Computed values

We ran OFR2 on Sc3GaAlSb5 (Imm2) and found that its calculated smallest direct gap is 0.736 eV.

We ran PET-MAD-S 1.6 (machine-learned potential) on C2Hf3S2Ti (P3m1) and found that its volume is 14.3 Å³ per atom.

When BiScZr (I4/mmm) is calculated with DFT (LDA) (remark: doubtful: it includes the strain energy of another functional's geometry), the formation energy is -0.56 eV per atom.

We ran r²SCAN-L on AuF5Ga (P4/n) (remark: doubtful: it includes the strain energy of another functional's geometry) and found that its formation energy is -1.80 eV per atom.

We ran DFT-HSE06 on IrTi3 (Immm) and found that its formation energy is -0.64 eV per atom.

When tantalum (Fd-3m) is calculated with DFT-PBEsol, the density of states within about 0.2 eV of the Fermi level is 1.063 states/eV per atom, the shear modulus (Hill average) is 65.95 GPa, the Young's modulus (Hill average) is 179.0 GPa, the elastic constant C11 is 300.3 GPa, the elastic constant C12 is 163.4 GPa and the elastic constant C44 is 64.35 GPa. In the lab, Ta (Im-3m) shows a Young's modulus of 190 GPa (wire, 0.08 mm diameter). In the lab, Ta (bcc (A2), Im-3m) shows a shear modulus of 69 GPa.

We ran DFT-r2SCAN on Cu2La2PbSn (P-6m2) and found that its lattice constant a is 4.603 Å, its lattice constant c is 8.341 Å, its density is 7.929 g/cm³, its mean distance to the nearest neighbour is 2.895 Å, its shortest distance from Pb to its first shell of neighbours is 2.658 Å and its longest distance from Pb to its first shell of neighbours is 2.658 Å.

When NaBe4As3 (P4/mmm) is calculated with DFT-PBEsol, the lowest optical phonon at the zone centre (negative if imaginary) is 62.42 cm⁻¹.